Computed values

At the rev-vdW-DF2 level, SiH2F2 on the Si-terminated (10-12) surface of NbSi2 (remark: some starts fell apart, so it may be short-lived) shows a minimum bond length from adsorbed-species silicon to surface niobium of 2.69 Å, a shortest bond from adsorbate Si to surface Si of 2.70 Å, a minimum bond length from adsorbed-species hydrogen to surface niobium of 1.90 Å, a length of the F–Si bond in the adsorbed state of 1.62 Å and a longest Si-H bond length in the adsorbate of 1.68 Å.